First-principles data

- gamma-Nb4N3 (I4/mmm), +2.25% shear strain between [001] and [100]: GGA-PBEsol DOS near EF (about ±0.2 eV) 0.402 states/eV per atom, ΔE vs. the undeformed cell 1.791 meV per atom, shear stress σs 2.231 GPa
- Ge1 N8 Si5 (F-43m): HSE06@PBE calculated Eg^dir 4.870 eV
- Cl2 I1 Na1 (P6_3/mmc): GGA-PBEsol conduction-band effective mass 0.56 m_e
- HfZr6In (Amm2), +1.6% uniaxial strain along [001]: mTASK DOS near EF (about ±0.4 eV) 1.024 states/eV per atom
- Co4 Mo3 Sn2 (P-3m1): r²SCAN DOS near EF (about ±0.2 eV) 0.568 states/eV per atom, spin polarisation in the vicinity of the Fermi level 26.64 %, largest on-site spin moment 1.671 Bohr magnetons
- Rb1 S2 Sc1 (P6_3/mmc): GGA-PBEsol calculated Eg^dir 2.490 eV
- monoclinic BaBiO3 (C2/m): r²SCAN calculated Eg^dir 1.274 eV
- Pt2Ti2MoWS12 (C2): rev-vdW-DF2 mean distance d_avg of the 6 nearest atoms from the Ti site 2.450 angstrom